triclinic C10H12N2O8S2 (P-1), under an applied pressure of 1.5 GPa
functional: rVV10
remark: without LO-TO splitting
highest zone-center phonon: 3204 cm-1

TaNb3Fe8 (R3m), spins ferromagnetic
functional: DFT (LDA)
magnetic moment: 0.85 μB/atom

orthorhombic Rb2GeClBr3 (Immm)
functional: DFT (r2SCAN)
volume: 35.0 Å³/atom

cubic perovskite KYbF3 (Pm-3m)
functional: SevenNet-l3i5 (machine-learned potential)
formation energy: -3.67 eV/atom

orthorhombic MnIr5 (Cmmm)
functional: DFT (PBEsol)
density of states within about 0.2 eV of the Fermi level: 0.826 states/eV per atom
spin polarisation near the Fermi level: 25.36 %
largest spin moment on one atom: 2.315 μB

monoclinic Mo4W5 (C2/m), -2% (001) biaxial strain
functional: DFT (PBEsol)
density of states within about 0.2 eV of the Fermi level: 0.525 states/eV per atom
energy relative to the unstrained cell: 22.84 meV/atom
mean in-plane stress, positive in tension: -11.87 GPa

tetragonal ScPt6Bi (P4/mmm)
functional: SevenNet-l3i5 (machine-learned potential)
volume: 17.2 Å³/atom

rhombohedral HgCdSTe (R3m), with the lattice vectors of HgZnSTe
functional: optB88-vdW
density of states within about 0.2 eV of the Fermi level: 0.059 states/eV per atom